Simulation summary

Calculations on Mg on Ga's site next to a vacancy of As in zinc-blende GaAs (space group F-43m) (charge +1, spin 1/2, about C3v symmetry, nucleus: As with 4 Ga at 2.43 to 2.49 Å, 2.43 Å from the atom with the most spin, mean of 3 alike) with PBEsol on HSE06 geometries (remark: this charge is never the stable one; not fully relaxed) yield a ⁷⁵As NQCC of 34.0 MHz and a ∫(ρ↑ − ρ↓) dV over the atom's Voronoi cell of 0.017 electrons.
Calculations on the Ti–As complex (Ti_Si–As_Si) in 4H-SiC (space group P63mc, no. 186) (4H polytype, charge 0, spin 1/2, on the hexagonal site of Si and the quasi-cubic site of Si, about Cs symmetry, nucleus: As with 4 C at 1.89 to 1.94 Å, part of the defect, 3.2 Å from the atom with the most spin) with HSE06 yield a ⁷⁵As NQCC of -35.9 MHz, an asymmetry parameter η of 0.14, a ∫(ρ↑ − ρ↓) dV over the atom's Voronoi cell of 0.024 electrons, an atomic s spin population ρs (PAW sphere) of 0.011 electrons, an atomic p spin population ρp (PAW sphere) of 0.006 electrons and an atomic d spin population ρd (PAW sphere) of 0.002 electrons.
With PBEsol on HSE06 geometries, we obtain for the F–As complex (F_O–As_Ge) in tetragonal GeO2 (charge +1, spin 1/2, about Cs symmetry, nucleus: As with 5 O at 1.78 to 1.94 Å, part of the defect and with the most spin) (remark: this charge is never the stable one) a ⁷⁵As NQCC of -45.5 MHz and a ∫(ρ↑ − ρ↓) dV over the atom's Voronoi cell of 0.295 electrons.